DFT results

Formula	Case	Functional	Shortest nonbonded distance from adsorbate N to surface Si [Å]	Largest change in C-N bond length on adsorption [Å]	Largest change in N-N bond length on adsorption [Å]	Largest change in C-H bond length on adsorption [Å]
1,2,4-triazole adsorbed on Si(100)-(2×1), with one H on each dimer atom	coverage 0.85 × 10¹⁴ cm⁻², molecular state	r²SCAN+rVV10	3.46	-0.002	0.001	0.000